Simulation summary

| compound | symmetry | case | method | remark | result |
|---|---|---|---|---|---|
| rocksalt ZrN | - | (100) face | PET-MAD, on structures that it relaxed and DFT didn't | on (100), O next to Zr, H to N and Zr | energy barrier for H₂O(ads) dissociation from a machine learning force field (MLFF), with structures optimised by the same model 0.38 eV; energy of the H₂O dissociation transition state, optimised and evaluated with a machine-learned interatomic potential -0.28 eV |
| Ti₃V₃Ge₅ | C2/m, monoclinic | (100) face | PET-MAD, on structures that it relaxed and DFT didn't | on (100), next to Ti | energy barrier for H₂O(ads) dissociation from a machine learning force field (MLFF), with structures optimised by the same model 0.86 eV; energy of the H₂O dissociation transition state, optimised and evaluated with a machine-learned interatomic potential -0.337 eV |
| alpha-B2O3 | P3121 | (01-11) surface | PET-MAD, on structures that it relaxed and DFT didn't | on (01−11), O next to B, H to O | energy barrier for H₂O(ads) dissociation from a machine learning force field (MLFF), with structures optimised by the same model 0.87 eV; energy of the H₂O dissociation transition state, optimised and evaluated with a machine-learned interatomic potential -0.21 eV; H₂O dissociation final-state energy EFS (adjacent fragments, ML potential energies and geometries) -1.03 eV |
| D022 TaAl₃ | I4/mmm, tetragonal | (112) face | PET-MAD, on structures that it relaxed and DFT didn't | on (112), next to Ta | energy barrier for H₂O(ads) dissociation from a machine learning force field (MLFF), with structures optimised by the same model 0.73 eV; energy of the H₂O dissociation transition state, optimised and evaluated with a machine-learned interatomic potential -0.14 eV |